{"compound": "monoclinic Ge2Sb4SeTe7", "space_group": "Pm, monoclinic", "system": "Bi atom occupying a Sb lattice site (Bi_Sb) (site 3 of 4), 1 in 8", "method": "r2SCAN+rVV10", "lattice constant a [Å]": 7.295, "lattice constant b [Å]": 4.222, "lattice constant c [Å]": 14.19, "mean distance from the doped site to its 6 nearest neighbours [Å]": 3.101, "change in volume per atom [%]": 0.572}
{"compound": "orthorhombic AlInTe3", "space_group": "Cmc21, orthorhombic", "method": "r2SCAN+D3(BJ)", "volume [Å³ per atom]": 32.4}
{"compound": "Mg3RuPd2In3", "space_group": "P-62m", "method": "PET-OMat-S (machine-learned potential)", "formation energy [eV per atom]": -0.34}
{"compound": "rhombohedral CoIrSr2", "space_group": "R3m, rhombohedral", "method": "vdW-DF2", "net magnetic moment [μB per atom]": 0.38}
{"compound": "monoclinic CdFrI3 (0 0 1)", "space_group": "C2/m, monoclinic", "system": "12.2 Å film", "method": "hybrid DFT (HSE06)", "electron affinity [eV]": 2.52}
{"compound": "Ni5GeAs2", "system": "(001)-oriented slab, about 11 Å thick (on the ordered crystal's own axes), with P for the outermost As", "method": "DFT (LDA)", "work function [eV]": 5.37}
{"compound": "zinc-blende CdS", "space_group": "F-43m, cubic", "system": "Mo atom occupying a Cd lattice site (Mo_Cd), 1 in 16", "method": "hybrid DFT (HSE06)", "computed widest gap near the Fermi level [eV]": 2.059, "computed gap between filled and empty levels [eV]": 0.223, "experiment": "undoped CdS (zincblende, F-43m): band gap = 2.4 eV (300 K, direct)"}
{"compound": "rhombohedral Ni3PtGeSi3", "space_group": "R3, rhombohedral", "method": "hybrid DFT (HSE06)", "density of states within about 0.4 eV of the Fermi level [states/eV per atom]": 0.271}